Computed values

gaseous AsH(CF3)⁺, rearranged, cation of: hydrido(trifluoromethyl)arsenic by ωB97M-V//ωB97X-D3(BJ) -> spin degeneracy of the electronic ground state 1
elementary step cyclo[CH₂CH₂CHCHCH]* → c-C5H6* + H* on the silicon-terminated NiSi₂(111) surface by optB88-vdW//rev-vdW-DF2 (remark: the same calculation in rev-vdW-DF2 missed its lab check; the barrier may be too low, as DFT didn't follow the whole path) -> activation energy (E_a) relative to the adsorbed reactant state 1.08 eV
a-InGaZnO₄ (low density, 4.75 g/cc), Zn atom (bonded to 4 O; 3.54 Å from the defect) at an O vacancy holding one H (charge +1; as H on metal; the missing O was bonded to 2 In, 1 Ga and 1 Zn; nearest metals Zn at 2.1 Å, Ga at 2.2 Å, In at 2.6 Å, In at 2.7 Å and Ga at 3.3 Å) by LAK on r2SCAN geometries (remark: such values missed their lab check; a learned potential made the glass) -> zinc-67 quadrupolar coupling C_Q 35.5 MHz
AlRu (Pm3̄m, No. 221), vacancy-mediated migration of Mo, on Al's site, paired with a vacancy of Al by PBEsol on r2SCAN geometries (remark: not checked against measurements; activation energies built on it missed their lab check) -> 3D migration barrier 4.04 eV, highest saddle-point energy for solute jumps, relative to the most stable solute–vacancy pair 4.04 eV
Al/Nb co-substituted Pca2₁ HfO₂ (Al on 3.12% of cation sites, Nb on 3.12% of cation sites), stress-free, one quasi-random Hf30AlNbO64 cell, uniform polarization reversal through the tetragonal structure by HSE06 on r2SCAN+rVV10 geometries (remark: not checked against measurements; the tetragonal structure is distorted) -> ferroelectric switching energy barrier 55.8 meV per formula unit
wurtzite-structure Al₀.₆₇Sc₀.₃₃N with 12.5% of its cation sites occupied by In, stress-free, one quasi-random Al26Sc16In6N48 cell by r2SCAN+rVV10 -> mean q_B(Al) 2.49 e, mean q_B(Sc) 1.89 e, mean q_B(In) 1.53 e, mean q_B(N) -2.17 e
clean m-HfO₂(1̄11), C atom (bonded to O and 2 C) of intact adsorbed hexafluoroacetylacetone (enol), coverage 0.76 per nm² by HSE06 ΔSCF on r2SCAN+rVV10 geometries (remark: not checked against measurements; at best metastable, as a reacted form is lower) -> ΔE_B(C 1s) vs. C bonded to O and 2 C in Hhfac(g) (heavy-neighbor distances 1.23, 1.43 and 1.54 Å) -2.33 eV
(La, Li) co-doped rutile TiO₂ (1 Ti-site La and 1 interstitial Li in 8 f.u.), lowest arrangement found, stress-free, space group P1 by HSE06 on r2SCAN+rVV10 geometries (remark: not checked against measurements; the rutile cell is partly reconstructed) -> calculated E_g 4.36 eV